RuBe₂ [P6̄2m, no. 189] | r2SCAN | mass density 6.26 g/cm^3 | decomposition energy ΔEd (compound minus competing phases) 449 meV/atom | E_coh 4.61 eV per atom | total density of states (TDOS) at EF 0.46 per eV per atom
K₃FeCl₅ [C2/c, no. 15] | r2SCAN+U+rVV10 | mass density 2.57 g/cm^3 | decomposition energy ΔEd (compound minus competing phases) 64 meV/atom
MnB [Pnma] | PBE | mass density 6.56 g/cm^3 | decomposition energy ΔEd (compound minus competing phases) 6 meV/atom | E_coh 5.56 eV per atom | total density of states (TDOS) at EF 0.57 per eV per atom; vs experiment: MnB (orthorhombic, Pnma): density 6.36 g/cm³ (theoretical density from lattice)
CsTl2NbS4 [I-42m] | r2SCAN+rVV10 | mass density 5.19 g/cm^3 | decomposition energy ΔEd (compound minus competing phases) 19 meV/atom | E_coh 4.07 eV per atom